beta-zirconium monosilicide(100) surface (7.5 Å film) was studied in DFT-r2SCAN, where its WF equals 4.00 eV.

Within LAK, the (110) surface of KF [Pm-3m] (13.5 Å film) is found to have a computed Eg of 5.48 eV. Experimentally, bulk KF (rock salt, Fm-3m) has a band gap of 10.8 eV (mostly low-temperature values).

A neutral Ga-on-C antisite defect in hafnium gallium carbide (Hf3GaC2) [P63/mmc] (36-atom cell) was studied in DFT-PBEsol, where its DOS near EF (about ±0.4 eV) equals 0.310 states/eV per atom.

Within DFT-PBEsol, neutral H at an interstitial site in intermetallic Rh3Al4 [R-3m] (28-atom cell) is found to have a DOS near EF (about ±0.4 eV) of 0.385 states/eV per atom.

Within PET-OMat-S (machine-learned potential), lanthanum nickel aluminum germanide (LaNiAl4Ge2) [R-3m] is found to have a V/N of 19.8 Å³/atom.

The (11-20) surface plane of strontium tin sulfide (SrSnS3) [R-3] (6.8 Å film) was studied in r2SCAN+rVV10, where its conduction band minimum below the vacuum level equals 4.40 eV.

Mo6Nb2CN7 [P3m1] was studied in AM05, where its DOS near EF (about ±0.4 eV) equals 0.325 states/eV per atom.

Within PET-MAD-S 1.6 (machine-learned potential), a neutral Mg-on-Sc antisite defect in intermetallic Mg7Sc [I4/mmm] (72-atom cell, Mg-rich) is found to have a formation energy of 0.17 eV.

Within r2SCAN+D3(BJ), a two-dimensional structure of niobium tungsten selenide (Nb3WSe8) [Cm] (2 layers) is found to have a DOS near EF (about ±0.2 eV) of 0.501 states/eV per atom.

intermetallic La5Ag4(010) surface [C2/m] (6.0 Å film) was studied in DFT-PBEsol, where its DOS near EF (about ±0.2 eV) equals 1.242 states/eV per atom.

Within DFT-PBEsol, Hf3CSb(100) surface [Cmcm] (3.5 Å film) is found to have a computed Eg of 0.00 eV.

Within rMS-RPBEl, Cu3Ti-type SnCu3 is found to have a DOS near EF (about ±0.4 eV) of 0.264 states/eV per atom.

intermetallic Hf2Ni2Sn(100) surface [P42/mnm] (10.5 Å film) was studied in DFT-HSE06 (remark: doubtful: it includes the strain energy of another functional's geometry), where its surface energy γ equals 2.06 J m⁻².

Within DFT-HSE06, the (001) surface plane of yttrium hafnium nitride (Y2Hf2N3) [C2/m] (10.9 Å film) is found to have a DOS near EF (about ±0.2 eV) of 0.352 states/eV per atom.

intermetallic Sc4RhGa3 [P4/mmm] was studied in DFT-PBEsol, where its lowest zone-center optical phonon frequency (negative if imaginary) equals 80.02 cm⁻¹.

Within DFT-PBEsol, intermetallic PtNi2Cu3Al6 [Fmm2] is found to have a unit-cell edge length a of 5.900 Å, a cell length b of 5.917 Å and a c of 17.52 Å.